PBEsol + defect scattering theory gives Fᵢ in Ni₂Al₃ (No. 164) (remark: not checked against measurements) a Tr(Δρ0)/(3c) (c → 0) of 5.33 μΩ cm per at.%.